Calculations on the (110) surface of CaScSe2 (space group P4/mmm) (5.6 Å film) with DFT-r2SCAN yield an average nearest-neighbour interatomic distance of 2.760 Å, a height difference between the highest and lowest nuclei in the film of 3.104 Å and a minimum interatomic distance of 2.674 Å.

Calculations on a (11-20)-oriented surface of Co6Pd (space group R-3m, No. 166) (3.8 Å film) with DFT-PBEsol yield an average nearest-neighbour interatomic distance of 2.314 Å, a height difference between the highest and lowest nuclei in the film of 2.820 Å and a minimum interatomic distance of 2.203 Å.